Calculated properties

With RPBE at r2SCAN's lattice, we obtain for the Sc_Si–Hᵢ pair in 4H-SiC (4H polytype, charge 0, Cs symmetry, local vibrational mode: the highest of 4, mainly a stretch of C-H) a harmonic wavenumber of 3020 cm-1.
With rev-vdW-DF2//r2SCAN+rVV10, we obtain for MoCl5 adsorbed on a full inhibitor layer of imidazole (bound by imidazole → C3H3N2* + ½ H2; 5.9 per nm²), less one molecule per cell, on Mo(110) (clean surface) (1.54 nm² supercell) (remark: not checked against measurements; the adsorbed precursor is ionized, so this holds only at about one per cell) a molecular adsorption energy (negative if bound) of -3.49 eV.